ωB97M-V//ωB97X-D3(BJ) run on gas-phase dissociation SnH2Et2 → SnH2Et + C2H5 (remark: not checked against measurements) finished: bond cleavage energy at 0 K = 2.73 eV
HSE06//r2SCAN+rVV10 run on Si0.5Ge0.5(100)-(2×1), each dimer atom carrying one H, after 1.6 HF per nm² have adsorbed, removal of one surface atom as GeH2(g), 1.23 nm² surface cell (remark: not checked against measurements; a rebuilt layer, which a real surface needn't reach; an upper bound; one random arrangement of the alloy) finished: E_rem, lowest value among the sites found, any ligands sourced from the surface = 3.86 eV
r2SCAN run on a-InGaZnO (In:Ga:Zn = 4:2:3), O atom (bonded to 2 In and 2 Ga; 2.94 Å from the defect) at an O vacancy holding two H (charge 0; as two H on metals; the missing O was bonded to 3 In and 1 Zn; nearest metals Zn at 2.1 Å, In at 2.2 Å, In at 2.3 Å, In at 2.5 Å and Zn at 3.1 Å) (remark: not checked against measurements; a learned potential made the glass; with the core hole its sign may differ) finished: initial-state O 1s core-level binding energy shift relative to the O average in the defect-free film = 0.78 eV, initial-state ΔBE(O 1s) vs. the same atom without the defect = -0.04 eV
HSE06 ΔSCF on r2SCAN geometries run on amorphous InGaZnO4 of low density (5.24 g/cm³), Zn atom (neighbours O at 1.91, 1.98, 2.01 and 2.09 Å; nearest metal Zn at 3.11 Å; 2.3 Å from the defect) at an O vacancy (charge +2; the missing O was bonded to 2 In and 1 Zn; nearest metals In at 2.0 Å, In at 2.1 Å, Zn at 2.3 Å, Ga at 3.1 Å and Zn at 3.2 Å) (remark: not checked against measurements; a learned potential made the glass; includes a lasting rearrangement of the glass; without the cell's charged background, about 0.2 eV higher per unit of positive charge) finished: Zn 2p core-level shift (CLS) from the mean Zn binding energy in the pristine film = 0.14 eV
r2SCAN+rVV10 run on one Pb atom on free-standing monolayer 1H-MoS2 with two neighbouring S vacancies in the upper face, where it lands from above (remark: this method missed its lab check) finished: height above the mid-plane of the sheet = 2.45 Å
r2SCAN ΔSCF on r2SCAN+rVV10 geometries run on bare TiN(100), O atom (bonded to C, and to Ti of the surface; O-C 1.17 Å, O-surface Ti 2.46 Å; one of 3 alike) of intact adsorbed Mo(CO)6, coverage 0.86 per nm² (remark: its lab check passed, but had no case like this) finished: O 1s core-electron binding energy (CEBE) from EF on a scale anchored to one measured line = 533.41 eV
rev-vdW-DF2//r2SCAN+rVV10 run on HF adsorbed on AlN(0001), with three F for every four top Al atoms, coverage 1.00 per nm², intact (remark: not checked against measurements; partly dissociated, with a bond stretched by over 18%; the slab has an unscreened polarization field; a bond of the surface opens) finished: E_ads (negative for stable adsorption) = -1.41 eV
ωB97M-V/SMD//B3LYP-D4 run on third intermediate in the aqueous cleavage of the Si-N bond of Si(NH2)F2-NHSiH3 (a cluster model of silicon nitride) by F⁻, 3 further explicit waters, etchant at 1 mol/L, associative path; at this point: adduct finished: Si-N WBO (bond to leaving group) = 0.77, IAO charge on the central Si atom = 1.90 e, charge of the departing N atom in the intrinsic atomic orbital basis = -1.20 e, Wiberg bond index of the newly formed Si–O bond = 0.74